Simulation summary

According to r²SCAN+U, Ni₂V₄O₉ (P1) has a shear modulus of elasticity of 89 GPa and an E of 234 GPa.
According to r²SCAN, LiB₆C (Amm2) has a shear modulus of elasticity of 194 GPa and an E of 441 GPa.
According to r²SCAN+rVV10, Al₂TeSe₄ (I4/m) has a shear modulus of elasticity of 25 GPa and an E of 56 GPa.
According to r²SCAN+rVV10, La₃CuSnSe₇ (P6₃) has a shear modulus of elasticity of 27 GPa and an E of 70 GPa.
At the r²SCAN level, LiGdCl₄ (I4₁/a) shows a shear modulus of elasticity of 13 GPa and an E of 35 GPa.
According to r²SCAN, Sr₃AlAs₃ (Cmce) has a shear modulus of elasticity of 26 GPa and an E of 66 GPa.
According to r²SCAN, Hf2PdH2 (I4/mmm) has a shear modulus of elasticity of 35 GPa and an E of 97 GPa.
According to r²SCAN, Nb₅Ge (Cmmm) has a shear modulus of elasticity of 49 GPa and an E of 135 GPa.